Simulation summary

compound & system & theory & remark & result \\
\hline
a-Al2O3 slab with 7.2 surface OH per nm² & reaction [C4H7O2]* + Mo(CO)6 → [C4H7O2]Mo(CO)5* + CO at a full inhibitor layer of butanoic acid (bound by nPrCOOH + OH* → C4H7O2* + H2O; 4.5 per nm²), 1.11 nm² cell & rev-vdW-DF2//r2SCAN+rVV10 & not checked against measurements; one patch of a glass that a learned potential made; the slab has a lower form & transition-state level, with the zero of energy at the separated reactants 1.20 eV; activation barrier from the adsorbed state 1.61 eV; reaction energy from the separated reactants to the adsorbed products 0.92 eV; ΔE_r for non-interacting reactants going to non-interacting products 0.99 eV \\
amorphous Si3N4 with 4.3 NH2 and 4.3 NH per nm², carrying the product of Mo(PhEt)2 → Mo(PhEt)* + PhEt & reaction Mo(PhEt)* + H2 → MoH(PhEt·H)*, 1.16 nm² cell & optB88-vdW//r2SCAN+rVV10 & not checked against measurements; a higher saddle may lie on the way; a lower path may exist; its edge-sharing tetrahedra may be unusually reactive; one patch of a glass that a learned potential made; other bonds change too; the precursor's own reaction is doubtful; the reference surface relaxed to a lower form; the slab has a lower form & transition-state level, with the zero of energy at the separated reactants 1.71 eV; largest barrier from any local minimum along the path 2.14 eV \\
a-SiO2 slab with 4.1 surface OH per nm² & reaction O-H* + MoCl5 → O-MoCl4* + HCl at a full inhibitor layer of trimethoxy(propyl)silane (bound by Si(nPr)(OMe)3 + H* → SiC5H13O2* + CH4O; 2.8 per nm²), 1.45 nm² cell & r2SCAN+rVV10 & not checked against measurements; a higher saddle may lie on the way; one patch of a glass that a learned potential made; the slab has a lower form & transition-state level, with the zero of energy at the separated reactants 2.46 eV; activation barrier from the adsorbed state 3.01 eV; ΔE_TS, inhibited minus uninhibited surface, each at its best site 2.88 eV \\
bare W(110) & reaction MoO2Cl2 → MoO2Cl* + Cl* at a full inhibitor layer of dichlorodimethylsilane (bound by SiMe2Cl2 → SiC2H6* + 2 Cl*; 2.0 per nm²), 1.48 nm² cell & optB88-vdW//r2SCAN+rVV10 & not checked against measurements; the inhibitors move aside, over an unknown barrier & transition-state level, with the zero of energy at the separated reactants -2.61 eV; activation barrier from the adsorbed state 0.06 eV; reaction energy from the separated reactants to the adsorbed products -3.25 eV \\
bare ruthenium(0001) & reaction RuCp2 → C10H9Ru* + H* (by C-H scission; RuCp2 = bis(cyclopentadienyl)ruthenium) at a full inhibitor layer of acetic acid (bound by AcOH → C2H3O2* + ½ H2; 7.6 per nm²), less one molecule per cell,, 1.57 nm² cell & optB88-vdW//r2SCAN+rVV10 & not checked against measurements & transition-state level, with the zero of energy at the separated reactants 2.48 eV; activation barrier from the adsorbed state 3.08 eV; ΔE_TS, inhibited minus uninhibited surface, each at its best site 4.03 eV; reaction energy from the separated reactants to the adsorbed products 2.33 eV \\
a-HfO2 slab with 6.7 surface OH per nm² & reaction [C2H5S]* + HfCl4 → Cl* + [C2H5S]HfCl3 at a full inhibitor layer of ethanethiol (bound by EtSH + OH* → C2H5S* + H2O; 3.3 per nm²), 1.19 nm² cell & optB88-vdW//r2SCAN+rVV10 & not checked against measurements; from a constrained structure, not a true saddle; one patch of a glass that a learned potential made; the constraint may raise the top; the products lie above the transition state & transition-state level, with the zero of energy at the separated reactants -0.53 eV \\